First-principles data

Compound & System & Theory & Remark & Initial-state O 1s binding energy relative to the average for oxygen in the defect-free film [eV] & O 1s binding energy shift in the initial-state approximation, relative to the same atom without the defect [eV] \\
\hline
low-density non-crystalline InGaZnO4 (mass density 5.53 g/cm³) & O atom (bonded to 1 In, 1 Ga and 1 Zn; 3.37 Å from the defect) at interstitial H (charge +1; as a hydroxyl; nearest metals Ga at 2.3 Å, In at 2.8 Å, In at 2.9 Å, In at 3.2 Å and In at 3.3 Å) & r2SCAN & not checked against measurements; a learned potential made the glass; without the cell's charged background, about 0.2 eV higher per unit of positive charge; with the core hole its sign may differ & -0.15 & 0.06 \\